Computed values

[r²SCAN+rVV10] substrate-free ZrO₂ film 6 cation layers thick, cut parallel to the (1̄11) plane of the monoclinic P21/c crystal, with 2 H2O taken up on each face, doped with 2 Al for Zr and 1 O vacancy per 44 Å² cell, dopants in the second cation layer (remark: this method missed its lab check): segregation energy from the film's middle (negative if favorable) = -0.435 eV per Al